Simulation summary

formula	space group	system	functional	result
rhombohedral MnS	R-3m	uniaxially strained by +1.6% along [0001]	MACE-MPA-0 (machine-learned potential)	energy relative to the unstrained cell 0.965 meV/atom; uniaxial stress, positive in tension 1.140 GPa
monoclinic ordered Ga0.5Al0.5As0.875Sb0.125	Pm	uniaxially strained by -2% along [001]	PET-OMAD-S (machine-learned potential)	energy relative to the unstrained cell 3.247 meV/atom; uniaxial stress, positive in tension -2.208 GPa
rhombohedral ordered Mg0.75Zn0.25O	R-3m	-0.75% isotropic strain within the (10-10) plane	rigid-ion Morse (force field)	energy relative to the unstrained cell 1.181 meV/atom; mean in-plane stress, positive in tension -2.726 GPa
GeS	-	two-dimensional (2D) nanosheet, biaxially strained in plane by +3%	PBE	energy relative to the unstrained cell 8.402 meV/atom; mean in-plane stress, positive in tension 1.156 N/m